Calculated properties

triclinic NaSeO4 (space group P-1); DFT (r2SCAN); volume: 14.1 Å^3/atom
tetragonal WNi2Si2 (space group I4/mmm); TM; volume: 12.2 Å^3/atom